Simulation summary

ordered Hf0.5Zr0.5O2 in No. 7, titanium-lanthanum pair (Ti_Hf–La_Zr), polar orthorhombic phase, Hf and Zr in alternate (001) planes, charge -2, spin 1/2, about C1 symmetry, nucleus: O with 1 Ti at 2.10 Å, 2 Zr at 2.13 to 2.26 Å and 1 Hf at 2.21 Å, 2.1 Å from the atom with the most spin by HSE06 -> ¹⁷O HFC principal value A_ii (lowest in magnitude) -0.52 MHz, ¹⁷O A-tensor eigenvalue of intermediate magnitude 3.94 MHz, ¹⁷O principal hyperfine coupling constant (largest in magnitude) 4.81 MHz, core correction A_1c to the ¹⁷O Fermi-contact hyperfine coupling 0.21 MHz
α-Al2O3 in No. 167, oxygen-lanthanum pair (O_i–La_Al), charge -1, spin 1/2, about C1 symmetry, nucleus: O with 3 Al at 1.80 to 1.99 Å and 1 O at 1.87 Å, part of the defect, 1.87 Å from the atom with the most spin by HSE06 (remark: this charge is never the stable one) -> ¹⁷O HFC principal value A_ii (lowest in magnitude) 10.7 MHz, ¹⁷O A-tensor eigenvalue of intermediate magnitude 11.2 MHz, ¹⁷O principal hyperfine coupling constant (largest in magnitude) -223 MHz, core correction A_1c to the ¹⁷O Fermi-contact hyperfine coupling 65.9 MHz
monoclinic ZrO2 in P21/c, Ga on Zr's site next to Nb on Zr's site, charge -1, spin 1/2, about C1 symmetry, nucleus: O with 1 Nb at 1.99 Å, 1 Zr at 2.03 Å and 1 Ga at 2.09 Å, 1.99 Å from the atom with the most spin by HSE06 -> ¹⁷O HFC principal value A_ii (lowest in magnitude) -1.89 MHz, ¹⁷O A-tensor eigenvalue of intermediate magnitude 5.93 MHz, ¹⁷O principal hyperfine coupling constant (largest in magnitude) 6.79 MHz, core correction A_1c to the ¹⁷O Fermi-contact hyperfine coupling -0.03 MHz
low quartz (SiO2), potassium-carbon pair (K_i–C_Si), charge 0, spin 1/2, about C1 symmetry, nucleus: O with 1 C at 1.38 Å, 1 Si at 1.64 Å and 1 K at 2.80 Å, 1.38 Å from the atom with the most spin by HSE06 -> ¹⁷O HFC principal value A_ii (lowest in magnitude) 6.83 MHz, ¹⁷O A-tensor eigenvalue of intermediate magnitude 7.20 MHz, ¹⁷O principal hyperfine coupling constant (largest in magnitude) -43.3 MHz, core correction A_1c to the ¹⁷O Fermi-contact hyperfine coupling 12.2 MHz